First-principles data

Sb2Si2O7 (space group Fd-3m) by SevenNet-0 (machine-learned potential) → shear modulus (Hill average) 73.58 GPa, Young's modulus (Hill average) 199.7 GPa, elastic constant C11 339.3 GPa, elastic constant C12 179.7 GPa, elastic constant C44 69.69 GPa, Poisson's ratio (Hill average) 0.357